cubic Y$_2$O$_3$ in Ia-3, no. 206, Y-site Zn complexed with an Y monovacancy, ground-state configuration along the migration path
functional: hybrid DFT (HSE06)
remark: the pair may not be bound; a rival form or path lies close; not checked against measurements
lowest principal value of the elastic dipole (positive if it expands the crystal) (charge -4, Fermi level at the valence band top): 8.0 eV
middle principal value of the elastic dipole (positive if it expands the crystal) (charge -4, Fermi level at the valence band top): 12.0 eV
highest principal value of the elastic dipole (positive if it expands the crystal) (charge -4, Fermi level at the valence band top): 19.5 eV

gas-phase dissociative electron attachment e⁻ + Ti(SiMe3)(OMe)3 → Ti(OMe)3 + SiMe3⁻
functional: B2GP-PLYP-D3(BJ)//ωB97X-D3(BJ)
remark: not checked against measurements
thermochemical threshold energy at 0 K: 1.40 eV

non-crystalline In–Ga–Zn oxide with [In]:[Ga]:[Zn] = 4:1:1, O atom (bonded to 3 In; 3.18 Å from the defect) at interstitial H (charge -1; as H on metal; nearest metals Zn at 1.7 Å, In at 1.8 Å, Ga at 2.8 Å, In at 3.3 Å and In at 3.4 Å)
functional: HSE06 on r2SCAN geometries
remark: such values missed their lab check; a learned potential made the glass; usually not the lowest form at this charge
quadrupole coupling C_Q of ¹⁷O: 5.81 MHz

hydroxylated wurtzite ZnO(0001), with 5.6 bridging OH per nm², surface Zn atom (bonded to 3 O, and to O of the adsorbate; 1.3 Å below the adsorbate-free surface's top heavy atom) beside intact adsorbed hexafluoroacetylacetone (enol), coverage 0.92 per nm²
functional: r2SCAN ΔSCF on r2SCAN+rVV10 geometries
remark: its lab check passed, but had no case like this; the slab has an unscreened polarization field; a bond of the surface opens
final-state (screening) part of the Zn 2p3/2 shift (relative to the substrate's own line): 0.33 eV

dimerized Si(100) slab (2×1 reconstruction, one terminal H per dimer atom), band of the antisymmetric B-H stretch of BH2 bonded to B (one mode per cell) at the reacting site after the step Si-H* + B2H6 → Si-B2H5* + H2, in-plane cell area of 1.2 nm²
functional: r2SCAN+rVV10
remark: the product may have lower forms
harmonic wavenumber: 2674 cm-1
anharmonic wavenumber (Morse estimate): 2574 cm-1
harmonic wavenumber with D in place of H: 2002 cm-1

gaseous SrO, name: strontium monoxide
functional: binary-encounter-Bethe (BEB) theory on G0W0 levels//ωB97X-D3(BJ)
remark: not checked against measurements
total electron-impact ionization cross section at 8 eV: 1.67 Å²
total electron-impact ionization cross section at 10 eV: 3.32 Å²
total electron-impact ionization cross section at 12 eV: 4.65 Å²
total electron-impact ionization cross section at 15 eV: 6.16 Å²
total electron-impact ionization cross section at 20 eV: 7.79 Å²
total electron-impact ionization cross section at 30 eV: 9.43 Å²

InP in F-43m, no. 216, P PKA, 10.9 eV transferred to an atom coordinated to 4 In, single event, 144 atoms per cell, 0 K, initial momentum along [0.75 0.4 1], 54° off the direction to a bonded atom, P lying 3.9 Å downrange at a lateral offset of 1.4 Å
functional: DFT (r2SCAN)
remark: not checked against measurements; may be off, as a trajectory didn't conserve energy well
potential energy over the perfect crystal's (at the trajectory's highest frame): 8.90 eV

α-quartz SiO2(10-10) with 7.6 vicinal silanols per nm², after adsorbing 3.1 HCl per nm², surface area of 1.31 nm² per cell
functional: r2SCAN+rVV10
remark: from a provisional projection
mean H-Cl ICOHP (added H bonded to 1 Cl): -7.35 eV
mean H-Cl bond order ICOBI (added H bonded to 1 Cl): 0.78

β-Si3N4(0001) with 6.0 NH2 and 6.0 NH per nm², band of the bend of NH bonded to two Si (the highest in wavenumber of 3 such; one mode per cell) at the reacting site after the step N-H* + HfI4 → N-HfI3* + HI, 1.5 nm² cell
functional: DFT-PBEsol
remark: such values missed their lab check in r2SCAN+rVV10; the product may have lower forms
harmonic wavenumber: 1264 cm-1

beryllium-doped ZnO, hexagonal BN-like polymorph with planarity enforced, 8.33% cation-site doping, pinned to the wurtzite polymorph's (0001) surface mesh, biaxial in-plane strain of -3%, cation disorder from a single Zn$_{44}$Be$_4$O$_{48}$ SQS
functional: DFT-PBEsol
remark: not checked against measurements
lattice constant a: 3.086 Å
lattice constant c: 5.742 Å

monoclinic HfO$_2$, Hf-site Mg complexed with O-site S, charge -2, on the O site with 3 Hf at 2.04 to 2.14 Å, atom: Hf with 6 O at 2.04 to 2.27 Å and 1 S at 2.49 Å, 2.5 Å from the defect
functional: HSE06 ΔSCF on r2SCAN geometries
remark: such values missed their lab check, which had only other elements; the frozen core may make Hf's shifts 10 to 20% too large
core-level Hf 4f binding-energy shift (relative to the perfect crystal): -0.66 eV

decomposition of surface-bound CCCH$_2$CH$_2$C(O)O to surface-bound CCCH$_2$CH$_2$CO and oxygen adatom on Ir(100)
functional: harmonic transition-state theory on rev-vdW-DF2
remark: this method missed its lab check on barriers
log10 of the forward rate constant in s⁻¹ (200 °C): 9.6
log10 of the forward rate constant in s⁻¹ (300 °C): 10.0
log10 of the forward rate constant in s⁻¹ (400 °C): 10.4
log10 of the backward rate constant in s⁻¹ (300 °C, per site at unit coverages): 7.7